Simulation summary

Task: estimate the WC result for HfNi2Si2 (#139).
Answer: average DOS within approximately ±0.4 eV of the Fermi level 0.552 states/eV per atom

Q: What does PBEsol give for V2Ni3Pd3 (Pmmn) (2 + 2 superlattice)?
A: The average DOS within approximately ±0.4 eV of the Fermi level is 0.870 states/eV per atom.

Task: estimate the TM result for TaCo2 (#227).
Answer: average DOS within approximately ±0.4 eV of the Fermi level 1.351 states/eV per atom, spin polarisation near the Fermi level -15.78 % and largest on-site spin moment 0.364 μB

Q: What does HISS give for Sc2HfIn (#123)?
A: The average DOS within approximately ±0.4 eV of the Fermi level is 0.729 states/eV per atom.

Task: estimate the r2SCAN-L result for WCrNi (Imma).
Answer: average DOS within approximately ±0.4 eV of the Fermi level 1.122 states/eV per atom

Q: What does PBEsol give for L12 TiPd3 (Pm-3m) (remark: doubtful: the average over energy may be far from the value at the Fermi level itself, and can even change the other way)?
A: The average DOS within approximately ±0.4 eV of the Fermi level is 0.870 states/eV per atom.

Task: estimate the r²SCAN result for ZrTiMn2Co2Ga2 (#115) (m/n superlattice, m = 2, n = 2) (remark: doubtful).
Answer: average DOS within approximately ±0.4 eV of the Fermi level 0.772 states/eV per atom, spin polarisation near the Fermi level -32.08 % and largest on-site spin moment 3.552 μB

Task: estimate the WC result for CrMoB (P4/mbm) (1 + 1 superlattice).
Answer: average DOS within approximately ±0.4 eV of the Fermi level 0.763 states/eV per atom

Task: estimate the HSE06 result for LaRhBC (#129).
Answer: average DOS within approximately ±0.4 eV of the Fermi level 0.400 states/eV per atom

Q: What does rSCAN give for Zr2Si (#129)?
A: The average DOS within approximately ±0.4 eV of the Fermi level is 0.682 states/eV per atom.

Q: What does optB88-vdW give for SrNiPdGaSi (#28) (m/n superlattice, m = 2, n = 2)?
A: The average DOS within approximately ±0.4 eV of the Fermi level is 0.602 states/eV per atom.

Q: What does PBEsol give for TaTi (#123) (m/n superlattice, m = 3, n = 3)?
A: The average DOS within approximately ±0.4 eV of the Fermi level is 1.770 states/eV per atom.